Simulation summary

PbCoRuO<sub>6</sub> in P312 (-0.75% uniaxial deformation along [0001]) was studied in DFT (r2SCAN), where its net magnetic moment μ equals 0.13 μB/atom.